DFT results

| Formula | Symmetry | System | Functional | E_vac − E_CBM [eV] |
|---|---|---|---|---|
| Cs2SnBrI3 | Immm | (100) surface, 14.4 Å film | PBEsol | 3.25 |